Simulation summary

crystal & space group & functional & calculated electronic band gap [eV] \\
\hline
orthorhombic Rh$_{3}$Sr$_{3}$Si$_{2}$ & Pnma, #62 & r2SCAN & 0.00 \\
tetragonal Bi$_{2}$Ni$_{2}$ZrMg & I$\bar{4}$2d, #122 & HSE06 & 0.31 \\
monoclinic PtLaSr$_{2}$O$_{6}$ & P2$_{1}$/c, #14 & HSE06 & 1.01 \\
monoclinic CdSb$_{2}$S$_{3}$Br$_{2}$ & C2/m, #12 & HSE06 & 2.14 \\